{"formula": "CaGaGeH", "sg": "P3m1", "xc": "derived from r²SCAN, and from the RPA on the lowest face (on RPBE's orbitals, with r²SCAN's relaxation)", "Griffith critical stress intensity factor from the random-phase approximation [MPa √m]": 0.391}
{"formula": "LuBi2O4I", "sg": "P4/mmm", "xc": "derived from r²SCAN, and from the RPA on the lowest face (on RPBE's orbitals, with r²SCAN's relaxation)", "Griffith critical stress intensity factor from the random-phase approximation [MPa √m]": 0.292}
{"formula": "Ga2AlN3", "sg": "Imm2", "xc": "derived from r²SCAN, and from the RPA on the lowest face (on RPBE's orbitals, with r²SCAN's relaxation)", "Griffith critical stress intensity factor from the random-phase approximation [MPa √m]": 1.124}
{"formula": "CaF2", "sg": "Fm-3m", "xc": "derived from r²SCAN, and from the RPA on the lowest face (on RPBE's orbitals, with r²SCAN's relaxation)", "Griffith critical stress intensity factor from the random-phase approximation [MPa √m]": 0.332}
{"formula": "half-Heusler ZrCoBi", "xc": "derived from r²SCAN, and from the RPA on the lowest face (on RPBE's orbitals, with r²SCAN's relaxation)", "Griffith critical stress intensity factor from the random-phase approximation [MPa √m]": 0.778}
{"formula": "rock-salt PbPo", "xc": "derived from r²SCAN, and from the RPA on the lowest face (on RPBE's orbitals, with r²SCAN's relaxation)", "Griffith critical stress intensity factor from the random-phase approximation [MPa √m]": 0.203}
{"formula": "LiMgAs", "sg": "F-43m", "xc": "derived from r²SCAN+rVV10, and from the RPA on the lowest face (on RPBE's orbitals, with r²SCAN+rVV10's relaxation)", "Griffith critical stress intensity factor from the random-phase approximation [MPa √m]": 0.397}
{"formula": "zinc-blende MgSe", "xc": "derived from r²SCAN+rVV10, and from the RPA on the lowest face (on RPBE's orbitals, with r²SCAN+rVV10's relaxation)", "Griffith critical stress intensity factor from the random-phase approximation [MPa √m]": 0.236}